According to r2SCAN+rVV10, a surface Hf atom (bonded to 6 O, and to N of the adsorbate; 1.1 Å below the adsorbate-free surface's top heavy atom) beside intact adsorbed N2H4 on HfO2(001) (monoclinic, hydroxylated, bridging OH at 7.6 nm⁻²) (areal coverage of 0.95 per square nanometer) has a min. Hf-O bond distance of 1.99 Å, a largest bond length d(Hf–O) of 2.25 Å and a Hf(surface)-N(adsorbate) bond distance of 2.47 Å.